Relaxed structures from a DFT study of the reaction Pt(CO)* → Pt* + CO* on Si-terminated PtSi(011) (axes b < a < c) precovered with 5.1 Cl per nm²

They can include metastable forms and reference structures, such as a clean host or a free molecule. Learned potentials proposed many of the starting structures, and made any amorphous part.

A slab (Cl8Pt48Si48), relaxed in rev-vdW-DF2 with the first 48 atoms held:
104
Lattice="13.2958 0 0 -5.9615 11.8844 0 0 0 27.5" pbc="T T F"
Si 6.135 1.099 6
Si 12.101 1.52 6
Si 1.321 4.07 6
Si 7.286 4.491 6
Si -3.494 7.041 6
Si 2.472 7.462 6
Si 4.988 10.012 6
Si -2.342 10.433 6
Pt 3.877 0.831 6.859
Pt 8.06 2.352 6.859
Pt -0.938 3.802 6.859
Pt 3.245 5.323 6.859
Pt 7.544 6.773 6.859
Pt -1.569 8.294 6.859
Pt 2.729 9.744 6.859
Pt 6.912 11.265 6.859
Pt 10.164 0.376 7.21
Pt 1.167 1.826 7.21
Pt 5.35 3.347 7.21
Pt 9.648 4.797 7.21
Pt 0.535 6.318 7.21
Pt 4.834 7.768 7.21
Pt -4.279 9.289 7.21
Pt 0.019 10.739 7.21
Si 7.906 0.108 8.069
Si 10.422 2.658 8.069
Si 3.091 3.079 8.069
Si 5.607 5.629 8.069
Si -1.723 6.051 8.069
Si 0.793 8.601 8.069
Si 6.758 9.022 8.069
Si -4.021 11.572 8.069
Si 4.608 0.151 9.099
Si 7.124 2.701 9.099
Si -0.206 3.122 9.099
Si 2.31 5.672 9.099
Si 8.275 6.093 9.099
Si -2.505 8.643 9.099
Si 3.461 9.065 9.099
Si 5.977 11.615 9.099
Pt 0.567 0.984 9.958
Pt 4.866 2.433 9.958
Pt 9.049 3.955 9.958
Pt 0.051 5.405 9.958
Pt 4.234 6.926 9.958
Pt 8.533 8.376 9.958
Pt -0.58 9.897 9.958
Pt 3.719 11.347 9.958
Pt 6.939 0.468 10.269
Pt 11.177 1.956 10.268
Pt 2.124 3.439 10.268
Pt 6.363 4.927 10.269
Pt -2.69 6.411 10.269
Pt 1.548 7.898 10.268
Pt 5.792 9.382 10.268
Pt -3.266 10.869 10.269
Si 2.851 1.296 11.082
Si 8.934 1.644 11.082
Si -1.963 4.266 11.082
Si 4.12 4.615 11.081
Si 6.518 7.237 11.082
Si -0.694 7.586 11.081
Si 1.704 10.209 11.082
Si 7.787 10.558 11.081
Si -0.452 1.21 12.288
Si 5.525 1.623 12.287
Si 8.029 4.181 12.287
Si 0.71 4.595 12.287
Si 3.215 7.152 12.287
Si 9.192 7.566 12.287
Si -1.6 10.123 12.287
Si 4.377 10.537 12.287
Pt 10.501 0.961 13.068
Pt 1.538 2.389 13.069
Pt 5.687 3.931 13.068
Pt 10.019 5.36 13.069
Pt 0.872 6.903 13.068
Pt 5.205 8.332 13.069
Pt -3.942 9.873 13.068
Pt 0.391 11.302 13.069
Pt 3.57 0.42 13.172
Pt 7.83 1.894 13.172
Pt -1.244 3.392 13.172
Pt 3.016 4.866 13.172
Pt 7.238 6.363 13.172
Pt -1.798 7.837 13.172
Pt 2.423 9.334 13.172
Pt 6.683 10.808 13.172
Si 1.297 0.154 14.115
Si 3.798 2.714 14.114
Si 9.778 3.126 14.115
Si -1.017 5.685 14.115
Si 4.964 6.096 14.114
Si 7.465 8.656 14.115
Si 0.15 9.067 14.115
Si 2.65 11.627 14.115
Cl 0.906 0.349 16.132
Cl 4.153 2.45 16.13
Cl 9.388 3.32 16.132
Cl -0.666 5.421 16.131
Cl 4.572 6.291 16.13
Cl 7.815 8.393 16.131
Cl -0.242 9.261 16.132
Cl 3 11.364 16.132
